DFT results

compound & space group & theory & electron effective mass mn* (density of states) [m_e] & effective conduction band density of states (300 K) [per cm³] & energy separation between the two lowest conduction bands [eV] & effective hole mass [m_e] & valence-band density-of-states effective mass [m_e] & 300 K effective density of valence-band states NV [per cm³] \\
\hline
triclinic K1 O8 Pr1 S2 & P1̄, No. 2 & DFT-r2SCAN & 9.1 & 6.9e+20 & 0.10 & 14 & 13 & 1.2e+21 \\